compound, symmetry, case, theory, remark, result
platinum monosilicide, "Pnma, orthorhombic", off-center H on the Si site, LAK + defect scattering theory, "not checked against measurements; the crystal distorts easily, so it may depend on the cell", direction-averaged residual resistivity per atomic percent in the dilute limit 15.1 μΩ cm per at.%
gas-phase reaction Zr(N(CH3)2)4 → ZrH(N(CH3)2)3 + CH3NCH2, -, -, r2SCAN+rVV10//PBE0-D3(BJ), not checked against measurements, enthalpy change for the reaction at 298 K 193.1 kJ mol⁻¹
gas-phase dissociation IrCp(CO)(PF3)⁻ → Ir(CO)(PF3)⁻ + Cp, -, -, ωB97M-V//ωB97X-D3(BJ), not checked against measurements, ΔE_diss(0 K) 2.66 eV
clean ruthenium (0001) surface, -, "reaction Ru(C6H6)(chd) → C12H13Ru* + H* (by C-H scission; Ru(C6H6)(chd) = (benzene)(1,3-cyclohexadiene)ruthenium) at a full inhibitor layer of aniline (bound by aniline → C6H6N* + ½ H2; 1.9 per nm²), less one molecule per cell,, surface cell area 1.57 nm², p = 10 Pa", transition-state theory on r2SCAN+rVV10, not checked against measurements; an unconfirmed saddle; with estimated vibrations, "kB T² d ln k/dT for the reaction from the adsorbed state at 250 °C 0.47 eV; log10 A (s⁻¹), reaction from the adsorbed state, 250 °C 13.1; log10 of the first-order rate constant for reaction of the adsorbed species, in s⁻¹, at 250 °C 8.6; log10(k_rev/s⁻¹) at 250 °C 10.0; decadic logarithm of the reaction probability per incident molecule at 250 °C 0.0"
elementary step SiHBr* + * → SiBr* + H* on tetragonal WSi₂(112) with Si termination, -, -, harmonic transition-state theory on r2SCAN+rVV10//rev-vdW-DF2, "the same calculation in rev-vdW-DF2 missed its lab check on barriers; the surface itself rearranges; the barrier may be too low, as DFT didn't follow the whole path", base-10 logarithm of the forward reaction rate constant in s⁻¹ at 200 °C 6.3; base-10 logarithm of the forward reaction rate constant in s⁻¹ at 300 °C 7.4; base-10 logarithm of the forward reaction rate constant in s⁻¹ at 400 °C 8.3
AlB2-type tantalum diboride, -, -, PBEsol + Boltzmann transport, the same calculation in r2SCAN missed its lab check, phonon-limited electrical resistivity along a at 295 K 9.33 uOhm cm; electron-phonon resistivity at 295 K along [001] 9.07 uOhm cm; direction-averaged phonon-limited resistivity at 295 K 9.24 uOhm cm
wz-Al₀.₇₅Sc₀.₂₅N with a cation-site La concentration of 12.5%, -, "unstressed, one Al₃₀Sc₁₂La₆N₄₈ SQS, uniform polarity inversion across the flat-layer hexagonal state", PBEsol, the same calculation in r2SCAN+rVV10 missed its lab check; real films switch at far lower fields, "intrinsic coercive field from max. dE/dP along the path, forward switching 17.2 MV/cm; intrinsic switching field from the maximum slope of the energy path, backward 21.4 MV/cm"
clean tungsten (110) surface, -, "reaction C2H3O2* + NH3 → AcOH + NH2* at a full inhibitor layer of acetic acid (bound by AcOH → C2H3O2* + ½ H2; 7.4 per nm²), surface cell area 1.48 nm², p = 10 Pa", transition-state theory on rev-vdW-DF2//r2SCAN+rVV10, r2SCAN+rVV10 missed its lab check on layers' densities and losses; the loss may only thin the layer, "log₁₀ of the net reaction rate per surface site (s⁻¹) at 150 °C, side reactions ignored -17.7; log₁₀ of the net reaction rate per surface site (s⁻¹) at 250 °C, side reactions ignored -14.1; log₁₀ of the net reaction rate per surface site (s⁻¹) at 350 °C, side reactions ignored -11.7; log₁₀ of the net reaction rate per surface site (s⁻¹) at 450 °C, side reactions ignored -9.9"
gas-phase reaction HfCpCl3 + SiF(OSiH3)3 → HfCl3F + Si(OSiH3)3(cyclo[CHCHCHCHCH]), -, second reactant: a molecular model of a fluoride; surface modeled: silica, r2SCAN-D4//ωB97X-D3(BJ), not checked against measurements, molar reaction enthalpy ΔrH at T = 298 K 106.1 kJ mol⁻¹
the reaction AlCl3I* → AlCl3* + I* on Al-terminated Al3Ta(110), -, -, harmonic transition-state theory on rev-vdW-DF2, this method missed its lab check on barriers, "base-10 logarithm of the forward reaction rate constant in s⁻¹ at 200 °C 6.8; base-10 logarithm of the forward reaction rate constant in s⁻¹ at 300 °C 7.8; base-10 logarithm of the forward reaction rate constant in s⁻¹ at 400 °C 8.4; log10 kb (s⁻¹ per site, unit coverages) at 300 °C -0.8"
elemental silicon, -, "Bi_Si–B_Si, charge state 0", r²SCAN, such values missed their lab check; one k-point can split like atoms by about 0.3 eV; the frozen core may make Si's shifts 10 to 20% too large, "initial-state contribution to the Si 2p XPS binding-energy shift from the pristine crystal, averaged over 3 atoms 2.6 Å from the defect centre -0.05 eV; initial-state contribution to the Si 2p XPS binding-energy shift from the pristine crystal, averaged over 3 atoms 3.3 Å from the defect centre 0.24 eV; initial-state contribution to the Si 2p XPS binding-energy shift from the pristine crystal, averaged over 5 atoms 3.9 Å from the defect centre -0.01 eV; initial-state contribution to the Si 2p XPS binding-energy shift from the pristine crystal, averaged over 3 atoms 4.6 Å from the defect centre -0.11 eV; initial-state contribution to the Si 2p XPS binding-energy shift from the pristine crystal, averaged over 2 atoms 5.1 Å from the defect centre 0.09 eV"
single K impurity atom in H-free SiOC glass with 9% C, -, EF = E_CBM − Eg/2, r²SCAN, not checked against measurements; the glass is a bond-switching model, most stable charge state 1 e
Al(C2H5)3 adsorbed on Al-terminated RuAl(100) precovered with 1.9 tmm per nm², -, "1.07 nm² cell, tmm: trimethylenemethane", rev-vdW-DF2, -, d_min(Al_ads-Al_surf) 2.60 angstrom; minimum bond length from adsorbed-species aluminum to surface ruthenium 2.74 angstrom; minimum bond length from adsorbed-species carbon to surface aluminum 2.27 angstrom; d_max(Al-C) within the adsorbate 2.15 angstrom; largest C-C bond length inside the adsorbate 1.54 angstrom
amorphous InGaZnO₄ quenched at 3 K/ps, -, "O atom (bonded to 2 Ga and 1 Zn; 3.96 Å from the defect) at an O vacancy holding one H (charge -1; as H on metal; the missing O was bonded to 2 In and 1 Ga; nearest metals Ga at 1.5 Å, In at 1.8 Å, In at 2.3 Å, Zn at 3.1 Å and Zn at 3.2 Å)", LAK on r2SCAN geometries, "such values missed their lab check; a learned potential made the glass; it may ionize in a larger cell; metals trap two of the electrons, and in HSE06 such forms are almost never as stable as charge +1", ¹⁷O quadrupole coupling constant (C_Q) 5.52 MHz
monoclinic HfO2, P21/c, "P on O's site, on the O site with 4 Hf neighbours at a mean 2.20 Å, net spin 0 μB at charge +3 and 1 μB at charge +2, in a metastable form at charge +2", HSE06, it has rearranged away from the named sites; one charge is never the lowest (negative U), triple donor level (+3/+2) above Ev 4.48 eV; triple donor level (+3/+2) below Ec 1.23 eV
"Si0.5Ge0.5(100), with OH on each dimer's Si and H on its Ge, on alternate sides of the row", -, "etch step (*Ge)(*GeH)(*Si)Si(OH) + HF(g) + HF(g) → (*Ge)(*Si)SiF(OH) + *GeH2 + HF(g) (HF breaking the Si-Ge dimer bond, with a second HF as the proton's relay), at the Si that starts bonded to O at 1.66, Si at 2.36, Ge at 2.40 and Ge at 2.46 Å, whose 2.46 Å bond breaks, 1.22 nm² cell", transition-state theory on RPBE//r2SCAN+rVV10, r2SCAN+rVV10 missed its lab check on barriers; one random arrangement of the alloy, log10(k/s⁻¹) for barrier crossing from the adsorbed state at 25 °C -9.9; log10(k/s⁻¹) for barrier crossing from the adsorbed state at 250 °C -0.4; log10(k/s⁻¹) for barrier crossing from the adsorbed state at 600 °C 4.8
Ru₂LaSi₂, "I4/mmm, tetragonal", r2SCAN-optimized geometry, r²SCAN, -, "(ρ₀λ)_a, constant mean free path 24.9 ×10⁻¹⁶ Ω m²; c-axis ρ₀λ figure of merit in the constant-mean-free-path approximation 10.3 ×10⁻¹⁶ Ω m²; product of bulk resistivity and electron mean free path ρ0λ (constant λ, conductivity averaged over directions) 16.9 ×10⁻¹⁶ Ω m²"
substitutional Cu at the Si site 1.9 Å below the Co/Si-terminated CoSi₂(110) surface, -, -, RPBE on rescaled rev-vdW-DF2 geometries, the same calculation in rev-vdW-DF2 missed its lab check on pure metals, "formation energy of substitutional Cu on the Si site (referenced to the elemental solids) 1.48 eV; E_seg (vs. equivalent site 3.8 Å deep, negative when this site is preferred) 0.14 eV"
La_Hf–V_O complex at the 180° (010) domain wall in orthorhombic Pca2_1 HfO₂, -, "with tetragonal displacements inverted across the wall and no slip of the polar layers, giving local Pbca order, defect associate of charge +1 occupying (0, 0, 0) and (-0.25, -0.25, -0.25) in reduced coordinates of the nonpolar parent, 3-fold oxygen site, 53 Å² of wall per associate, wall motion taking oxygen across the cation plane", r2SCAN on r2SCAN+rVV10 geometries, not checked against measurements, energy barrier for moving the defect-free domain wall over the same wall area 0.856 eV
Sc-alloyed layered hexagonal AlN (buckling fixed at zero) with an overall Sc cation fraction of 33.3% and layer-by-layer dopant filling of contiguous basal planes, -, fully relaxed Al₃₂Sc₁₆N₄₈ supercell, r2SCAN+rVV10, not checked against measurements, E − Ewz 68.2 meV per formula unit
Ga_Al substitutional defect at the Σ5(210)[001] STGB in fcc Al, -, "one Ga atom per 0.18 nm² of GB area, tension normal to the GB at 0 K, lateral lattice parameters fixed, 32-site bicrystal, minimum width 4.0 Å, GB spacing 15 Å", RPBE, not checked against measurements; usually a few % past an instability, maximum normal stress in a first-principles tensile test 6.4 GPa
electron-attachment-induced fragmentation of vapor-phase GeCl₂(C₂H₄) into GeCl(C₂H₄)⁻ and neutral Cl, -, -, r2SCAN-D4//ωB97X-D3(BJ), not checked against measurements, thermodynamic threshold (T = 0 K) 1.67 eV
electron-attachment-induced fragmentation of vapor-phase MoOBr₃ into MoBr₃⁻ and neutral O, -, -, PBE0-D3(BJ)//ωB97X-D3(BJ), not checked against measurements, thermodynamic threshold (T = 0 K) 3.24 eV
interstitial H in a stack of monoclinic HfO₂(010) sandwiched between Pt(111) electrodes, -, "interface #1, 1.7 Å from the electrode's outermost atomic layer, 9.4×10¹³/cm²", r²SCAN, one site in one model; not checked against measurements, "formation energy with EF at the electrode Fermi level, relative to H₂ molecules -0.30 eV"